compound  space group  system  functional  phonon frequency below which 50% of the heat is carried for a grain size of 100 nm [cm⁻¹]  phonon frequency below which 90% of the heat is carried for a grain size of 100 nm [cm⁻¹]
CaVP2O7  P-1  at 600 K  r2SCAN+U  92  384
GaCrTeO6  P42nm  at 300 K  r2SCAN+U  126  256